1. Ga3AsSb2 (I-4m2): PBE+D3 formation energy from the elements -0.21 eV per atom
2. Bi2SeTe2, two-dimensional (2D) nanosheet: HSEsol E_vac − E_CBM 4.55 eV